Computed values

Crystal  Symmetry  System  Theory  Remark  Result
HfSiO4  I41/amd  vacancy of Hf, net spin 0 μB at charge -2 and 1 μB at charge -3  HISS + one-dimensional multiphonon theory with HSE06 coupling  a lower electronic state was found; one charge is never the lowest (negative U); one vibration describes it poorly; near or past the s-wave limit, so it only shows fast capture; such values missed their lab check badly, and real capture can be far faster  hole capture cross section by direct multiphonon emission at 300 K for the defect in charge state -3 4.5e-16 cm²
baddeleyite-type HfO₂  -  As-for-O substitution, at the O site with 3 Hf neighbors (average distance 2.08 Å), spin moment 0 μB in the +1 charge state and 1 μB in the 0 charge state  r2SCAN + one-dimensional multiphonon theory with HSE06 coupling  it has rearranged away from the named sites; a lower electronic state was found; one charge is never the lowest (negative U); the host also self-traps holes; such values missed their lab check badly, and real capture can be far faster  hole capture cross section by direct multiphonon emission at 300 K for the defect in charge state 0 3.8e-19 cm²
diamond-cubic Ge  -  Sb-vacancy complex, spin magnetic moments of 1 and 0 μB in charge states -2 and -3, respectively  DD-r2SCAN + one-dimensional multiphonon theory with HSE06 coupling  less sure for a partly filled level; depends on the cell's size; other routes probably dominate; such values missed their lab check badly, and real capture can be far faster  direct non-radiative multiphonon capture cross-section for electrons at 300 K, defect initially in charge state -2 1.1e-17 cm²
alpha-GaN  -  pair made of a Sn-for-Ga substitution and a Ga vacancy, spin magnetic moments of 3 and 2 μB in charge states +1 and 0, respectively  HISS + one-dimensional multiphonon theory with HSE06 coupling  the spin is unsure; from an extrapolated curve; depends on where the coupling is taken; such values missed their lab check badly, and real capture can be far faster  hole capture cross section by direct multiphonon emission at 300 K for the defect in charge state 0 3.5e-16 cm²
corundum (Al₂O₃)  -  Ir-for-Al substitution, spin magnetic moments of 1 and 0 μB in charge states -3 and -4, respectively  DD-r2SCAN + one-dimensional multiphonon theory with HSE06 coupling  one charge is never the lowest (negative U); an unsure charge correction; one vibration describes it poorly; the repulsion is overstated; such values missed their lab check badly, and real capture can be far faster  direct non-radiative multiphonon capture cross-section for electrons at 300 K, defect initially in charge state -3 6.2e-20 cm²
HfZrO4  Pc  vacancy of Zr, net spin 1 μB at charge -3 and 0 μB at charge -4, in a metastable form at charge -4  r2SCAN + one-dimensional multiphonon theory with HSE06 coupling  one charge is never the lowest (negative U); the host also self-traps holes; from an extrapolated curve; near or past the s-wave limit, so it only shows fast capture; depends on where the coupling is taken; such values missed their lab check badly, and real capture can be far faster  hole capture cross section by direct multiphonon emission at 300 K for the defect in charge state -4 6.6e-14 cm²
InGaZnO₄  P2/m, monoclinic  pair made of a Ga antisite on the Zn site and an O vacancy, ordered-cation model, O site with local environment In×3, Zn×1, mean 2.12 Å, N↑ − N↓ equivalent to 0 μB at q = +3 and 1 μB at q = +2  DD-r2SCAN + one-dimensional multiphonon theory with HSE06 coupling  one charge is never the lowest (negative U); the pair isn't bound at some charges; from an extrapolated curve; near or past the s-wave limit, so it only shows fast capture; such values missed their lab check badly, and real capture can be far faster  direct non-radiative multiphonon capture cross-section for electrons at 300 K, defect initially in charge state +3 1.2e-11 cm²
4H-SiC  -  carbon divacancy, kk configuration on C sites, total magnetic moment 1 μ_B for q = -1 and 0 μ_B for q = -2  r2SCAN + one-dimensional multiphonon theory with HSE06 coupling  such values missed their lab check badly, and real capture can be far faster  direct non-radiative multiphonon capture cross-section for electrons at 300 K, defect initially in charge state -1 2.8e-17 cm²
hexagonal La2O3  P-3m1  Zn on La's site, net spin 1 μB at charge -2 and 0 μB at charge -3  DD-r2SCAN + one-dimensional multiphonon theory with HSE06 coupling  one charge is never the lowest (negative U); other routes probably dominate; such values missed their lab check badly, and real capture can be far faster  direct non-radiative multiphonon capture cross-section for electrons at 300 K, defect initially in charge state -2 3.9e-20 cm²
zinc-blende SiGe  F4̄3m, cubic  Si vacancy, atomically ordered alloy, net magnetization 1 μB/cell (q = +1), 0 μB/cell (q = 0)  r2SCAN + one-dimensional multiphonon theory with HSE06 coupling  the spin is unsure; near or past the s-wave limit, so it only shows fast capture; such values missed their lab check badly, and real capture can be far faster  hole capture cross section by direct multiphonon emission at 300 K for the defect in charge state 0 1.2e-14 cm²
bixbyite In2O3  Ia-3  vacancy of In, on the In site with 6 O neighbours at a mean 2.19 Å, net spin 2 μB at charge +1 and 1 μB at charge 0  r2SCAN + one-dimensional multiphonon theory with HSE06 coupling  the same atoms are lower as another defect; other routes probably dominate; depends on where the coupling is taken; such values missed their lab check badly, and real capture can be far faster  direct non-radiative multiphonon capture cross-section for electrons at 300 K, defect initially in charge state +1 1.2e-18 cm²
beta-Si₃N₄  -  Ta-for-Si substitution, spin magnetic moments of 0 and 1 μB in charge states -1 and -2, respectively  HSE06 + one-dimensional multiphonon theory  the spin is unsure; other routes probably dominate; such values missed their lab check badly, and real capture can be far faster  direct non-radiative multiphonon capture cross-section for electrons at 300 K, defect initially in charge state -1 3.3e-20 cm²; direct non-radiative multiphonon capture cross-section for electrons at 150 K, defect initially in charge state -1 5.5e-21 cm²; direct non-radiative multiphonon capture cross-section for electrons at 450 K, defect initially in charge state -1 6.8e-20 cm²; electron capture coefficient Cn at 300 K by direct multiphonon capture, initial charge state -1 4.5e-13 cm³/s; activation energy of the electron capture cross-section near 300 K, charge state -1 0.05 eV
Si-I  -  Se at a substitutional site, spin magnetic moments of 1 and 0 μB in charge states +1 and 0, respectively  HSE06 + one-dimensional multiphonon theory  from an extrapolated curve; other routes probably dominate; such values missed their lab check badly, and real capture can be far faster  direct non-radiative multiphonon capture cross-section for electrons at 300 K, defect initially in charge state +1 8.6e-17 cm²; direct non-radiative multiphonon capture cross-section for electrons at 150 K, defect initially in charge state +1 6.3e-17 cm²; direct non-radiative multiphonon capture cross-section for electrons at 450 K, defect initially in charge state +1 1.5e-16 cm²; electron capture coefficient Cn at 300 K by direct multiphonon capture, initial charge state +1 1.8e-09 cm³/s; activation energy of the electron capture cross-section near 300 K, charge state +1 0.03 eV
wurtzite AlN  P63mc  Sn on Al's site, net spin 0 μB at charge +1 and 1 μB at charge 0  r2SCAN + one-dimensional multiphonon theory with HSE06 coupling  one charge is never the lowest (negative U); from an extrapolated curve; near or past the s-wave limit, so it only shows fast capture; such values missed their lab check badly, and real capture can be far faster  direct non-radiative multiphonon capture cross-section for electrons at 300 K, defect initially in charge state +1 4e-12 cm²
monoclinic Ga₂O₃  -  Cr-for-Ga substitution, at the Ga site with 6 O neighbors (average distance 2.00 Å), spin moment 2 μB in the +1 charge state and 3 μB in the 0 charge state  DD-r2SCAN + one-dimensional multiphonon theory with HSE06 coupling  the host also self-traps holes; such values missed their lab check badly, and real capture can be far faster  hole capture cross section by direct multiphonon emission at 300 K for the defect in charge state 0 2.4e-16 cm²
CuAu-type InGaAs₂  -  In antisite on the As site, spin magnetic moments of 1 and 0 μB in charge states +1 and 0, respectively  DD-r2SCAN + one-dimensional multiphonon theory with HSE06 coupling  from an extrapolated curve; such values missed their lab check badly, and real capture can be far faster  hole capture cross section by direct multiphonon emission at 300 K for the defect in charge state 0 2.4e-14 cm²
cubic GaAs  -  pair made of a Si-for-Ga substitution and an As vacancy, spin state with total moment 0 μB for defect charge +2 and 1 μB for defect charge +1, metastable form of the defect at charge +2  r2SCAN + one-dimensional multiphonon theory with HSE06 coupling  one charge is never the lowest (negative U); the pair isn't bound at some charges; one vibration describes it poorly; other routes probably dominate; such values missed their lab check badly, and real capture can be far faster  direct non-radiative multiphonon capture cross-section for electrons at 300 K, defect initially in charge state +2 1.6e-16 cm²
zinc-blende InP  F-43m  Ga on P's site, net spin 3 μB at charge +1 and 2 μB at charge 0  DD-r2SCAN + one-dimensional multiphonon theory with HSE06 coupling  the same atoms are lower as another defect; the spin is unsure; such values missed their lab check badly, and real capture can be far faster  hole capture cross section by direct multiphonon emission at 300 K for the defect in charge state 0 6.7e-15 cm²
m-ZrO₂  -  Te-for-O substitution, at the O site with 4 Zr neighbors (average distance 2.21 Å), spin moment 0 μB in the +6 charge state and 1 μB in the +5 charge state  DD-r2SCAN + one-dimensional multiphonon theory with HSE06 coupling  it has rearranged away from the named sites; one charge is never the lowest (negative U); an unsure charge correction; one vibration describes it poorly; the host also self-traps holes; the repulsion is overstated; such values missed their lab check badly, and real capture can be far faster  hole capture cross section by direct multiphonon emission at 300 K for the defect in charge state +5 3.5e-23 cm²
diamond (C)  -  Be at a substitutional site, spin magnetic moments of 1 and 0 μB in charge states -1 and -2, respectively  HSE06 + one-dimensional multiphonon theory  from an extrapolated curve; other routes probably dominate; such values missed their lab check badly, and real capture can be far faster  hole capture cross section by direct multiphonon emission at 300 K for the defect in charge state -2 5.1e-21 cm²; hole capture cross section by direct multiphonon emission at 150 K for the defect in charge state -2 9.6e-21 cm²; hole capture cross section by direct multiphonon emission at 450 K for the defect in charge state -2 4.6e-21 cm²; direct multiphonon hole capture coefficient at 300 K for the defect in charge state -2 7.7e-14 cm³/s; thermal activation energy of σp near 300 K, hole capture by the defect in charge state -2 -0.02 eV
zinc-blende GaP  -  Au-for-Ga substitution, spin magnetic moments of 1 and 0 μB in charge states -1 and -2, respectively  r2SCAN + one-dimensional multiphonon theory with HSE06 coupling  from an extrapolated curve; other routes probably dominate; such values missed their lab check badly, and real capture can be far faster  hole capture cross section by direct multiphonon emission at 300 K for the defect in charge state -2 2.6e-23 cm²
cubic Y2O3  Ia-3  vacancy of O, net spin 0 μB at charge +2 and 1 μB at charge +1  DD-r2SCAN + one-dimensional multiphonon theory with HSE06 coupling  from an extrapolated curve; other routes probably dominate; such values missed their lab check badly, and real capture can be far faster  direct non-radiative multiphonon capture cross-section for electrons at 300 K, defect initially in charge state +2 1.5e-22 cm²